{"formula": "amorphous SiO2 surface with 4.1 OH groups per nm²", "case": "band of the Si-O stretch of OH bonded to Hf and Si (one mode per cell) at the reacting site before the step O-H* + O-Hf(OMe)3* → (O)2Hf(OMe)2* + MeOH (earlier: Hf(OMe)4 monomer binds at O-H and loses OMe as MeOH), cell area 1.5 nm²", "xc": "rev-vdW-DF2", "remark": "one small patch, and a learned potential made the glass", "average length of the stretching bonds [Å]": 1.670}